TaNb2N3 (Cmcm) (Cmcm order with 33% unlike pairs) was studied in LAK, where its calculated band-gap energy equals 0.00 eV.
Within DFT (PBE), Sn2InTaO6 (P4/mmm) is found to have an atomic volume of 14.1 A^3/atom.
Within SevenNet-0 (machine-learned potential), Sr2SnNbO6 (P4/mmm) is found to have a K_0 of 140 GPa.
Within PET-OMat-S (machine-learned potential), MnFeNi2 (Cmmm) is found to have a heat of formation of -0.02 eV/atom.